At the r2SCAN+SOC level, neutral antisite Ti on the Ga sublattice (TiGa) (next to 4 Ga, 1 Hf and 7 Ti) in Ga6Ti5Hf (Immm, orthorhombic) (36-atom cell, from the pure elements) (remark: doubtful: it includes the strain energy of another functional's geometry) shows an E_form of 1.22 eV. At the LDA level, a neutral Ag monovacancy (VAg) (4-fold site) in Ag3As2O8 (P-1, triclinic) (26-atom cell, from the pure elements) (remark: doubtful: it includes the strain energy of another functional's geometry) shows an E_form of 2.29 eV. According to rVV10, a neutral interstitial N atom (N_i) in Pt3Se4 (R-3m, rhombohedral) (28-atom cell, Se-rich) has an E_form of 3.06 eV. According to r²SCAN, a neutral interstitial H atom (H_i) in Zn2Pb3S5 (C2/m, monoclinic) (30-atom cell, from the pure elements) has an E_form of 0.98 eV. According to MS1, a neutral interstitial H atom (H_i) in WBe12 (I4/mmm, tetragonal) (52-atom cell, W-rich) (remark: doubtful: it includes the strain energy of another functional's geometry) has an E_form of 1.00 eV. According to r²SCAN, a neutral Mn-on-In antisite (site 2 of 2) in MnPt12In3 (P4/mmm) (32-atom cell, from the pure elements) (remark: doubtful: it includes the strain energy of another functional's geometry) has an E_form of -0.38 eV. At the TM level, a neutral Pt monovacancy (VPt) (next to 8 Pt and 4 Rh) in Pt5Rh3 (C2, monoclinic) (32-atom cell, Rh-rich) (remark: doubtful: it includes the strain energy of another functional's geometry) shows an E_form of 1.64 eV. At the r2SCAN+SOC level, a neutral Sr monovacancy (VSr) in Sn4Mg2Sr (P-1, triclinic) (28-atom cell, from the pure elements) (remark: doubtful: it includes the strain energy of another functional's geometry) shows an E_form of 2.29 eV.